Calculated properties

| compound | symmetry | functional | avg. Fermi velocity vF [10⁵ m/s] |
|---|---|---|---|
| CoMnNbSc | P4mm, no. 99 | PBE | 2.884 |